DFT results

[r2SCAN+rVV10] Ge(111), with one H on each top Ge atom, etch step (*Ge)GeCl3 + H(g) → *Ge• + GeHCl3(g) (H• breaking the last Ge-Ge back bond), 1.25 nm² cell (remark: its electronic state is in doubt): zero-point correction to the activation barrier (from the adsorbed state) = 0.03 eV, zero-point correction to the transition-state energy (relative to the separated reactants) = 0.05 eV, zero-point correction to the reaction energy (from the separated reactants to the separated products) = 0.19 eV
[r2SCAN+rVV10] otherwise H-passivated Ge(001)-2×1 surface, reaction F* + H* → HF(g) (recombinative desorption) at facing atoms of two dimer rows (Ge-F and Sn-H), in-plane supercell area 2.56 nm²: zero-point correction to the activation barrier = -0.09 eV
[r2SCAN+rVV10] OH-terminated α-cristobalite SiO2(101) with 4.9 OH nm⁻² as single silanols, reaction O-Sn(NMe2)3* + H2 → O-SnH(NMe2)2* + HNMe2 (co-reactant's ligand exchange; following O-H* + Sn(NMe2)4 → O-Sn(NMe2)3* + HNMe2; the grafted Sn is bonded to one O of the surface), A_cell = 1.63 nm²: zero-point correction to the activation barrier (from the adsorbed state) = 0.02 eV, zero-point correction to the transition-state energy (relative to the separated reactants) = 0.09 eV, zero-point correction to the adsorption energy before reaction = 0.08 eV, zero-point correction to the reaction energy (from the separated reactants to the separated products) = 0.20 eV
[r2SCAN+rVV10] Pt(111) clean surface, reaction CoCp(CO)2 → Co(C5H5)(CO)* + CO* (dissociative adsorption), in-plane supercell area 1.07 nm² (remark: a structure isn't fully relaxed; its electronic state is in doubt): zero-point correction to the activation barrier (from the adsorbed state) = -0.02 eV, zero-point correction to the transition-state energy (relative to the separated reactants) = -0.02 eV, zero-point correction to the reaction energy (from the separated reactants to the product) = -0.01 eV
[r2SCAN+rVV10] clean GaN(0001) with N adatoms, strained by −1.5% in its plane, reaction 2 N (adatoms) → N2(g) (desorption of a group V dimer) at two adatoms in neighbouring hollows (bare N and bare N), not counting the cost of moving one adatom there from the 2×2 pattern, 1.02 nm² cell (remark: a structure isn't fully relaxed; its electronic state is in doubt; the path was followed in a higher electronic state): zero-point correction to the activation barrier (from an intermediate) = -0.06 eV
[r2SCAN+rVV10] hydroxylated bixbyite In2O3(111), with 3.4 bridging OH per nm², reaction O-H* + InEt2(hmds) → O-InEt2* + SiMe3(NHSiMe3) (first ligand exchange; hmds = bis(trimethylsilyl)amido), 1.78 nm² cell: zero-point correction to the activation barrier (from the adsorbed state) = -0.13 eV, zero-point correction to the transition-state energy (relative to the separated reactants) = -0.09 eV, zero-point correction to the adsorption energy before reaction = 0.04 eV, zero-point correction to the reaction energy (from the separated reactants to the separated products) = 0.03 eV
[r2SCAN+rVV10] mono-H-terminated Si(100)-(2×1) (one H bonded to each dimer atom), etch step (*Si)2(*SiH)SiH + H2O(g) + H2O(g) → (*Si)2SiH(OH) + *SiH2 + H2O(g) (H2O breaking the Si-Si dimer bond, with a second H2O as the proton's relay), 1.18 nm² slab cell: zero-point correction to the activation barrier (from the adsorbed state) = -0.02 eV, zero-point correction to the co-adsorption energy of both molecules before reaction = 0.14 eV
[r2SCAN+rVV10] clean GaSb(110) slab, etch step (*Sb)2(*SbCl)GaCl → the surface without it + GaCl(g) (GaCl leaving; once the site has reacted with 1 Cl2), 1.58 nm² slab cell (remark: it's only for a move to another site; the saddle may be that of another motion): zero-point correction to the activation barrier = -0.04 eV
[r2SCAN+rVV10] NH2/NH-terminated a-Si3N4 (4.3 NH2 nm⁻², 4.3 NH nm⁻²), etch step (*N)2(*NH)Si(OH) + H2O(g) → (*N)(*NH)Si(OH)2 + *NH (H2O breaking the Si-N back bond (to *N), with a neighbouring group of the surface as the proton's relay), reacting Si: initial d(Si-O) = 1.64 Å, d(Si-N) = 1.71, 1.79, 1.86 Å, 1.86 Å bond broken, 1.16 nm² supercell (remark: one patch of a glass that a learned potential made; one site of one small amorphous model; the surface is metastable, as it has a lower form): zero-point correction to the activation barrier (from the adsorbed state) = -0.03 eV, zero-point correction to the transition-state energy (relative to the separated reactants) = 0.06 eV, zero-point correction to the adsorption energy before reaction = 0.09 eV
[r2SCAN+rVV10] HfOF2 in the amorphous phase, ligand transfer F* + SiCl2(CH3)2 → Cl* + SiFCl(CH3)2, which hands Cl to a top Hf atom (originally bonded to 6 F), 1.39 nm² slab cell (remark: one site of one small amorphous model): zero-point correction to the activation barrier (from the adsorbed state) = 0.00 eV, zero-point correction to the transition-state energy (relative to the separated reactants) = 0.03 eV, zero-point correction to the adsorption energy before reaction = 0.03 eV, zero-point correction to the reaction energy (from the separated reactants to the separated products) = 0.00 eV